First-principles data

Compound & Space group & Case & Functional & Remark & γ$_{surf}$ [J m-2] \\
\hline
Mn (elemental manganese) & Fm-3m, No. 225 & (1 1 0) facet, d$_{slab}$ = 12.4 Å & PET-OMat-S (machine-learned potential) & - & 2.77 \\
cadmium zinc selenide CdZn$_{4}$Se$_{5}$ & R3m, No. 160 & (11-20) facet, d$_{slab}$ = 8.1 Å & LDA & doubtful: it includes the strain energy of another functional's geometry & 0.47 \\
magnesium zinc oxide MgZnO$_{2}$ & P3m1, No. 156 & (11-20) facet, d$_{slab}$ = 8.2 Å & PET-MAD-S 1.6+D3(BJ) (machine-learned potential) & - & 1.56 \\
intermetallic CaPtGa(0 1 0) surface & Pnma, No. 62 & d$_{slab}$ = 6.6 Å & r²SCAN+rVV10+SOC & doubtful: it includes the strain energy of another functional's geometry & 1.25 \\
indium aluminum antimonide In$_{2}$AlSb$_{3}$ & I-4m2, No. 119 & (1 0 0) facet, d$_{slab}$ = 6.8 Å & MACE-MPA-0 (machine-learned potential) & - & 0.43 \\
indium gallium phosphide InGa$_{5}$P$_{6}$ & Cm, No. 8 & (0 1 0) facet, d$_{slab}$ = 11.7 Å & PBEsol & - & 0.85 \\
monoclinic NaOH & P21/m & (010) surface, 5.1 Å film & r²SCAN+D3(BJ) & doubtful: it includes the strain energy of another functional's geometry & 0.70 \\
CoNiSi2 & Pmn21 & (010) surface, 5.2 Å film & MACE-MPA-0 (machine-learned potential) & - & 2.17 \\
WGeSi(0 1 0) surface & Cm, No. 8 & d$_{slab}$ = 4.6 Å & PBEsol & - & 2.07 \\
palladium bismuth antimonide Pd$_{2}$BiSb & P-6m2, No. 187 & (11-20) facet, d$_{slab}$ = 4.2 Å & PW91 & doubtful: it includes the strain energy of another functional's geometry & 0.49 \\
gallium aluminum antimonide GaAl$_{4}$Sb$_{5}$ & Imm2, No. 44 & (1 0 0) facet, d$_{slab}$ = 6.5 Å & r²SCAN+D4 & doubtful: it includes the strain energy of another functional's geometry & 0.75 \\
Si$_{2}$CGe(1 0 0) surface & Pmn2$_{1}$, No. 31 & d$_{slab}$ = 6.9 Å & PBE & - & 1.04 \\